| Compound | Space group | Case | Functional | Remark | Result |
|---|---|---|---|---|---|
| zircon-type HfSiO4 | - | complex formed by a fluorine-on-oxygen substitution and a boron-on-silicon substitution | HSE | the host may rearrange around F_O(-1) | complex binding energy for Fermi level at the conduction band minimum (positive means attraction) -0.35 eV |
| orthorhombic InNi2Tb2 | Cmmm | (010) slab, outermost layer half a plane of In, subsurface Tb | r²SCAN | - | perpendicular relaxation of the outermost indium atoms away from the slab's central plane -0.14 Å |
| cuprite Cu2O | - | complex formed by a zinc-on-copper substitution and a zinc-on-copper substitution | HSE | the host may rearrange around Zn_Cu–Zn_Cu(-1) | (0/−1) level relative to the valence band maximum 1.89 eV; (0/−1) level's depth below the conduction band minimum 0.14 eV |
| triclinic Ti7LiCs3O16 | P1 | barium-on-cesium substitution, crystallographic site 1a located at 0.69, 0.32, 1.02 | r2SCAN with HSE06 band edges | further charges may be stable | PL band width W(300 K) for hole capture by the 0 state 0.66 eV |
| pyrochlore Sn2Lu2O7 | - | nitrogen-on-oxygen substitution, 48f (0.41, 0.12, 0.12) | r2SCAN with HSE06 band edges | - | ZPL energy for electron capture by the 0 charge state 2.44 eV; relaxation energy E_rel (electron capture, initial charge 0) 1.23 eV; mean phonon energy ħω for electron capture at q = 0 49 meV; lower-bound Huang-Rhys factor for capture of an electron by the defect with charge 0 25.2; configuration-coordinate crossing-point barrier for electron capture by the 0 charge state 0.30 eV; emission maximum assuming radiative electron capture by a center of charge 0 1.21 eV |
| tetragonal Fe2ErGe2 | I4/mmm | (103) slab, outermost layer Fe, subsurface Ge | r²SCAN | - | average surface stress (fxx + fyy)/2 (positive in tension) 0.9 N/m |
| cubic CoFe2Ge | F-43m | dilute limit of Ti doping | r²SCAN | it replaces Fe | solution energy referenced to the solute chemical potential at saturation 0.62 eV; volume difference relative to the pure host 1.4 Å³ per solute atom; impurity moment μ_imp -0.5 μB |
| monoclinic C15H12Br2N2O3 | Cc | chlorine-on-oxygen substitution, crystallographic site 4a located at 0.22, 0.09, 0.71 | r2SCAN+rVV10 with HSE06 band edges | - | (+1/0) level relative to the valence band maximum 1.71 eV; (+1/0) level's depth below the conduction band minimum 1.48 eV; (0/−1) level relative to the valence band maximum 3.15 eV; (0/−1) level's depth below the conduction band minimum 0.04 eV |
| wurtzite BeTe | P63mc | N on Te's site | HSE | - | (0/−1) level relative to the valence band maximum 0.12 eV; (0/−1) level's depth below the conduction band minimum 2.80 eV |
| MgZnSe2 | R3m | interstitial H | HSE | - | (+1/−1) level relative to the valence band maximum 1.75 eV; (+1/−1) level's depth below the conduction band minimum 1.02 eV |
| GaAs | - | complex formed by a sulfur-on-arsenic substitution and an arsenic antisite on the gallium site | r²SCAN | - | complex binding energy for As_{Ga}^{×} + S_{As}^{•} → (As_{Ga}–S_{As})^{•} (positive means attraction) 0.83 eV |
| tetragonal SnSrO3 | - | hydrogen at an interstitial site, at the allowed chemical potentials that minimize its formation energy | r2SCAN with HSE06 band edges | - | defect formation energy at mid-gap -0.03 eV |
| Aurivillius-phase Nb2Bi2SrO9 | Cmc21 | nitrogen-on-oxygen substitution, crystallographic site 8b, atomic coordinates (0.08, 0.48, 0.2) | HSE | further charges may be stable | (+3/+2) level relative to the valence band maximum 1.29 eV; (+3/+2) level's depth below the conduction band minimum 2.35 eV; (+2/−1) level relative to the valence band maximum 1.43 eV; (+2/−1) level's depth below the conduction band minimum 2.20 eV |
| B0.938Mo0.062P | F-43m | substitutionally disordered alloy | r²SCAN | - | mean separation between nearest-neighbor boron and phosphorus atoms 1.98 Å; mean separation between nearest-neighbor molybdenum and phosphorus atoms 2.27 Å |
| 3R-WS2 | R3m | tungsten antisite on the sulfur site, crystallographic site 3a located at 0, 0, 0.42 | r2SCAN+rVV10 with HSE06 band edges | further charges may be stable | (+1/0) level relative to the valence band maximum 0.58 eV; (+1/0) level's depth below the conduction band minimum 1.03 eV; (0/−1) level relative to the valence band maximum 1.45 eV; (0/−1) level's depth below the conduction band minimum 0.16 eV |
| orthorhombic CuMnAs | Pnma | (100) slab, outermost layer Mn, subsurface Cu | r²SCAN | - | surface energy 0.88 J/m^2 |
| monoclinic HfO2 | P21/c | complex formed by a zirconium-on-hafnium substitution and a carbon-on-oxygen substitution | HSE | - | complex binding energy for Fermi level in the middle of the gap (positive means attraction) 0.06 eV; complex binding energy for Fermi level at the conduction band minimum (positive means attraction) 0.00 eV; complex binding energy for neutral pair from neutral constituents (positive means attraction) 0.08 eV |
| trigonal In2Bi4S9 | P-3c1 | lead-on-bismuth substitution, 4d site at (1/3, 2/3, 0.02) | r2SCAN+rVV10 with HSE06 band edges | - | (0/−1) level relative to the valence band maximum 0.01 eV; (0/−1) level's depth below the conduction band minimum 1.25 eV |
| monoclinic Hg2Ge2AsP3 | C2 | carbon-on-phosphorus substitution, crystallographic site 2b, atomic coordinates (0, 0.27, 0.5) | HSE | - | (0/−1) level relative to the valence band maximum 0.00 eV; (0/−1) level's depth below the conduction band minimum 0.49 eV |
| tetragonal AlMnFe2 | I4mm | (001) slab, outermost layer MnAl, subsurface 2 Fe | r²SCAN | - | work function Φ 4.53 eV |
| double perovskite NbInBa2O6 | - | lanthanum-on-barium substitution | r2SCAN with HSE06 band edges | further charges may be stable | zero-phonon energy for hole capture at a centre of charge 0 4.30 eV; relaxation energy for hole capture in charge state 0 0.85 eV; average vibrational quantum for hole capture by a center of charge 0 77 meV; lower bound on the Huang–Rhys factor S for hole capture in charge state 0 11.0; classical barrier for nonradiative hole capture in charge state 0 3.47 eV; emission peak energy for radiative hole capture in charge state 0 3.44 eV |
| orthorhombic ZnAgNaF4 | Imma | native zinc interstitial | HSE | further charges may be stable | (+2/+1) level relative to the valence band maximum 2.99 eV; (+2/+1) level's depth below the conduction band minimum 0.79 eV; (+1/0) level relative to the valence band maximum 3.00 eV; (+1/0) level's depth below the conduction band minimum 0.78 eV |
| tetragonal HgNa2O2 | I4/mmm | sodium vacancy defect, at the allowed chemical potentials that minimize its formation energy | r2SCAN with HSE06 band edges | further charges may be stable | defect formation energy at mid-gap 1.73 eV |
| orthorhombic ZnMg2Se2S | Cmc21 | nickel-on-magnesium substitution | r2SCAN with HSE06 band edges | - | PL band width W(300 K) for hole capture by the -1 state 0.29 eV |
| monoclinic RuSrO3 | P21/m | (001) slab, outermost layer O, subsurface RuO, from the bulk band edges | r²SCAN | - | electron affinity 3.75 eV |
| chalcopyrite InAgSe2 | I-42d | Vac_{Ag} migration, ion charge: 1, path: the easiest | HSE06 on a learned potential's paths | - | E_mig 0.60 eV |
| monoclinic Sn5MnSe6 | C2/m | (001) slab, outermost layer half a plane of Sn, subsurface Se | r2SCAN+rVV10 | - | surface energy 0.38 J/m^2 |
| Heusler Ru2TiSn | Fm-3m | (111) surface, ending in half a plane of Ru over Ti and, on the other side, ending in half a plane of Ru over Sn | r²SCAN | - | mean surface energy γ 2.74 J/m^2; mean tensile surface stress τ (in-plane average) 1.8 N/m |
| Cu3(AsO4)2 | P-1 | (001) surface, ending in 2 O over Cu | r²SCAN | - | E_CBM − ESS (lowest unoccupied surface state) 0.31 eV; average surface stress (fxx + fyy)/2 (positive in tension) 1.0 N/m |
| monoclinic Ti2TeSe3 | Pm | - | r2SCAN+rVV10 | - | exfoliation energy 20.8 meV/Å^2; exfoliation energy 78 meV atom⁻¹; monolayer density of states at the Fermi level 0.27 per eV per atom; monolayer band overlap 0.42 eV; work function difference ΔΦ between the two faces of the monolayer 0.10 eV |
| monoclinic PbSe3 | P21/m | (10-1) slab, outermost layer Se, subsurface Se and Pb, from the bulk band edges | r2SCAN+rVV10 | - | ionization potential (IP) 4.89 eV |
| orthorhombic SnAg2Se2S | Cmc21 | neutral silver vacancy defect, Ag-rich regime | r2SCAN+rVV10 | - | formation energy of the unrelaxed defect 0.96 eV |